At the PBEsol level, the (010) surface of YSc2In2N5 in Immm (9.3 Å film) shows an electron affinity of 3.1 eV.
According to HSE06, a neutral tellurium-on-tungsten antisite (next to 6 S) in W2S3Te in P3m1 (24-atom supercell) has a theoretical widest gap near the Fermi level of 0.706 eV and a theoretical gap between filled and empty levels of 0.208 eV.
At the LDA level, Sn4S5Se3 in Pm (remark: doubtful) shows a hole mass (harmonic mean over directions) of 0.688 m_e.
According to PBE, a (010) slab of Mg2SnS3 (magnesium tin sulfide) in Immm (11.0 Å slab) has a theoretical smallest direct gap of 2.062 eV.
At the r²SCAN+rVV10 level, bismuth substituting for tungsten (site 3 of 3) in W3MoSSe7 in P3m1 (1/9 substitution) (remark: doubtful) shows a net spin moment of the cell of 0.324 μB and a largest spin moment on one atom of 0.077 μB.
According to PBEsol, cobalt substituting for platinum (4-fold site) in LiPt2S3 (lithium platinum sulfide) in R-3m (Co doping level: 12.5%) has a lattice constant a of 6.973 Å, a lattice constant c of 15.73 Å, a mean distance from the doped site to its 4 nearest neighbours of 2.198 Å and a change in volume per atom of -1.132 %.
At the PBE level, Pb2STe(11-20) surface in R-3m (8.9 Å slab) shows a theoretical band gap of 1.2 eV.
At the SevenNet-l3i5 (machine-learned potential) level, zinc at a substitutional site in hcp elemental lithium (1/36 substitution) shows a substitution energy of -0.5 eV.
According to LDA, a 2D sheet of ZrTiSeS5 in Pm (N = 2 layers) (remark: doubtful) has an ionization potential of 6.0 eV.
At the rSCAN level, Ge3Si3N8 in R3 shows a theoretical widest gap near the Fermi level of 3.376 eV and a theoretical gap between filled and empty levels of 3.376 eV.
At the MEAM (force field) level, the (10-11) surface of Ni2Cu3 in R-3m (8.6 Å film) shows a surface energy of 1.6 J/m².
At the r2SCAN level, neutral interstitial carbon in epsilon-Fe2N-type tungsten hemicarbide (27-atom supercell) shows a density of states within about 0.4 eV of the Fermi level of 0.541 states/eV per atom.
According to PBEsol, NiTeSe in P3m1 has a lattice constant a of 3.697 Å and a lattice constant c of 4.906 Å.
According to r²SCAN+D3(BJ)+SOC, a sheet of Hf2S3Se in Cm (2 layers) has an electron affinity of 5.1 eV.
At the PET-MAD-S 1.6 (machine-learned potential) level, a neutral vacant silicon site (site 1 of 9) in Si3C in P3m1 (36-atom cell, C-rich growth conditions) shows a formation energy of 0.0 eV.
At the PBE+D3(BJ) level, a neutral S vacancy (site 1 of 4) in Sb4S4BrI3 in Pm (24-atom cell) shows a mean outward shift of the defect site's first shell of neighbours of -0.164 Å and a largest shift of a host atom of 0.462 Å.
At the PBE level, Bi substituting for Si (site 4 of 7) in SnSi7C8 in Cm (14.3% Bi) shows a lattice constant a of 22.15 Å, a lattice constant b of 3.223 Å, a lattice constant c of 5.651 Å, a mean distance from the doped site to its 4 nearest neighbours of 2.274 Å and a change in volume per atom of 9.174 %.
According to PBE, MoGeSi(100) surface in I4mm (6.5 Å slab) (remark: doubtful: it includes the strain energy of another functional's geometry) has a surface energy of 2.3 J/m².
According to r²SCAN+D4, As substituting for S in rock-salt MgS in Fm-3m (3.7% As) has a net spin moment of the cell of 1 μB and a largest spin moment on one atom of 0.321 μB.
According to r2SCAN, a neutral vacant copper site (4-fold site) in Cu3In2AlO6 (copper indium aluminum oxide) in C2/m (36-atom supercell) has a net spin moment of the cell of 1 μB and a largest spin moment on one atom of 0.178 μB.
At the r2SCAN level, a (100) slab of TaVO5 (tantalum vanadium oxide) in Pmn2_1 (9.4 Å slab) shows an ionization potential of 6.8 eV.
At the PBEsol level, the (110) surface of CoCuAl2 in P4/mmm (8.2 Å film) shows a density of states within about 0.2 eV of the Fermi level of 0.521 states/eV per atom, a spin polarisation near the Fermi level of -10.12 % and a largest spin moment on one atom of 0.448 μB.
According to PBE, a (110)-cut slab of intermetallic CoFe (t ≈ 12 Å, outermost Fe atoms replaced with Mn) has a density of states at the Fermi level of 0.573 states/eV per atom, a spin polarisation near the Fermi level of -16.58 % and a largest spin moment on one atom of 3.296 μB.
According to GFN1-xTB (tight binding), a neutral vacant selenium site (site 2 of 4) in TiPtSe4 (titanium platinum selenide) in P-3m1 (36-atom supercell) has a density of states within about 0.4 eV of the Fermi level of 0.738 states/eV per atom.
According to HSE06, NaCl-type barium monosulfide(110) surface (15.7 Å slab) has a theoretical band gap of 2.6 eV. When bulk BaS (Fm-3m) is measured, the band gap is 4.0 eV.
According to PET-OMat-S (machine-learned potential), IrCo4 in C2/m has a volume of 12 Å³ per atom.
At the revPBE level, a (100) slab of HfNi2Si2 (hafnium nickel silicide) in I4/mmm (3.8 Å slab) shows a surface energy of 2.1 J/m².
According to SCAN, a 2D sheet of Mo2S2SeTe (remark: doubtful) has an electron affinity of 3.5 eV.
At the revPBE level, HfW2TiO8 (hafnium tungsten titanium oxide) in Cmmm (remark: doubtful: it includes the strain energy of another functional's geometry) shows a formation energy of -2.3 eV per atom.
At the PBE level, a neutral germanium-on-tin antisite in Sn3Ge3N8 in R-3m (pure-element reservoirs, 28-atom supercell) (remark: doubtful: it includes the strain energy of another functional's geometry) shows a formation energy of -0.7 eV.
At the AM05 level, intermetallic TiTa2Co9 in Cmmm shows a density of states within about 0.4 eV of the Fermi level of 1.173 states/eV per atom.
According to PBEsol, GeSn3Si2N8 in Pm has a mean electron effective mass of 0.24 electron masses.